Simulation summary

When the reaction CH3S* + H* → MeSH at a full inhibitor layer of methanethiol (bound by MeSH + OH* → CH3S* + H2O; 4.5 per nm²) on a-Al$_2$O$_3$ (7.2 OH/nm²) (1.11 nm² cell) is calculated with optB88-vdW//r2SCAN+rVV10 (remark: r2SCAN+rVV10 missed its lab check on layers' densities and losses; an unconfirmed saddle; one patch of a glass that a learned potential made; the slab has a lower form), the activation barrier is 0.91 eV.

When the reaction O-H* + HfCl4 → O-HfCl3* + HCl (first ligand exchange) on α-cristobalite SiO2(101) with 2.4 OSiMe3 and 2.4 OH per nm² (1.63 nm² cell) is calculated with rev-vdW-DF2//r2SCAN+rVV10 (remark: r2SCAN+rVV10 missed its lab check on barriers), the activation barrier relative to the adsorbed state is 0.62 eV, the ΔE‡ measured from the infinitely separated reactants is -0.11 eV, the reverse barrier from the adsorbed products is 0.27 eV and the overall activation energy, largest rise from any state to a later one, with desorption included is 0.71 eV.

We ran rev-vdW-DF2//r2SCAN+rVV10 on the reaction SiH2Cl* + H* → SiH2* + HCl(g) (elimination from an adsorbed fragment; the group's Cl leaves with the other site's H) at two bonded surface atoms (Ge-SiH2Cl and Ge-H) on Ge(110) surface with all other surface sites capped by H (1.36 nm² cell) (remark: not checked against measurements) and found that its activation energy is 1.86 eV.

We ran optB88-vdW//r2SCAN+rVV10 on the reaction Hf(NO3)4 → Hf(NO3)4* (between the inhibitors) at a full inhibitor layer of acetylacetone (enol) (bound by Hacac → C5H7O2* + ½ H2; 2.5 per nm²) on bare Ru(0001) (1.57 nm² cell) (remark: not checked against measurements; the adsorbed precursor is ionized, so this holds only at about one per cell; the inhibitors move aside, over an unknown barrier; the top may be a constrained point on the way into the layer) and found that its activation energy from the adsorbed state is 0.81 eV.